formula; symmetry; case; functional; remark; result; expt.
(100)-oriented tetragonal IrPd2NiGe2 surface; P4/nmm; 7.4 Å thick; PBE; doubtful: it includes the strain energy of another functional's geometry; E_surf 1.30 J m-2; -
Cu; Fm-3m; neutral Cu vacancy, 27-atom cell, from the pure elements; PBE+U; doubtful: it includes the strain energy of another functional's geometry; defect formation enthalpy ΔH_f 0.68 eV; Cu (fcc, Fm-3m): vacancy formation energy = 1.27 eV (monovacancy, quenching)
(001)-oriented rock-salt titanium nitride surface; Fm-3m; 6.3 Å thick; PBEsol; -; density of electronic states g(E) within roughly 0.2 eV on either side of the Fermi level 0.400 states/eV per atom; -
(11-20)-oriented trigonal barium zirconium sulfide surface; P3m1; 6.7 Å thick; PBEsol; -; E_surf 0.17 J m-2; -
Zn2HfSnO6; R3; neutral Sn-on-Zn antisite (site 2 of 2), 40-atom cell; r2SCAN; -; "computed widest DOS gap near the Fermi level E_F 1.824 eV; computed electronic gap between occupied and empty levels 1.824 eV"; -
(10-10)-oriented wurtzite gallium phosphide surface; P63mc; 13.4 Å thick; PBE; -; E_surf 0.64 J m-2; GaP (F-43m): surface energy = 1.5 J/m² (single crystal, (110) face, indentation bend fracture)
tetragonal TeSe; P4/mmm; -; r2SCAN; -; density of electronic states g(E) within roughly 0.4 eV on either side of the Fermi level 0.581 states/eV per atom; -
(10-10)-oriented rhombohedral MgPdO2 surface; R-3m; 4.4 Å thick; LDA; -; computed electronic band gap 0.00 eV; -